Simulation summary

We ran PBEsol on C5Hf2NbTa2(110) surface (space group I4/mmm) (thickness t = 9.0 Å) and found that its DOS near EF (about ±0.2 eV) is 0.209 states/eV per atom. When the (100) surface of Ru3Rh (space group Imm2) (8.1 Å film) is calculated with SOGGA, the DOS near EF (about ±0.2 eV) is 1.542 states/eV per atom. We ran r2SCAN+D3(BJ)-ATM on the (001) surface of AgCu4 (space group C2/m) (12.4 Å film) (remark: doubtful) and found that its DOS near EF (about ±0.2 eV) is 0.324 states/eV per atom. We ran GAM on Ca2Ga3Ni2(100) surface (space group C2/m) (thickness t = 13.4 Å) and found that its DOS near EF (about ±0.2 eV) is 0.610 states/eV per atom. We ran HSE12s on CaPtSn (space group P-62m) and found that its DOS near EF (about ±0.2 eV) is 0.325 states/eV per atom. When Y2SiSe (space group R-3m) is calculated with r2SCAN-L, the DOS near EF (about ±0.2 eV) is 0.181 states/eV per atom and the mean Fermi speed is 4.682 10⁵ m/s. When Rb(001) surface (space group I4/mmm) (thickness t = 5.3 Å) is calculated with HSE06 (remark: doubtful), the DOS near EF (about ±0.2 eV) is 1.173 states/eV per atom. We ran r2SCAN on Co2CuRu (space group I-4m2) and found that its DOS near EF (about ±0.2 eV) is 0.493 states/eV per atom, its mean Fermi speed is 4.412 10⁵ m/s, its spin polarization near EF is -17.14 % and its maximum local spin moment is 2.084 μB. When a (110) slab of PtRh8 (~11 Å slab cut parallel to the {100} planes of the cubic parent structure) is calculated with LDA (VWN), the DOS near EF (about ±0.2 eV) is 1.480 states/eV per atom. When GeMn3Sc2(10-10) surface (space group P6_3/mmc) (thickness t = 4.2 Å) is calculated with r2SCAN, the DOS near EF (about ±0.2 eV) is 0.779 states/eV per atom, the spin polarization near EF is 34.07 % and the maximum local spin moment is 3.820 μB. When a (110) slab of MoNb8 (roughly 14 angstroms thick) is calculated with HSE06, the DOS near EF (about ±0.2 eV) is 0.962 states/eV per atom. When CoNiPt2 (space group R-3m) is calculated with HSE06, the DOS near EF (about ±0.2 eV) is 0.279 states/eV per atom, the spin polarization near EF is -3.57 % and the maximum local spin moment is 2.171 μB.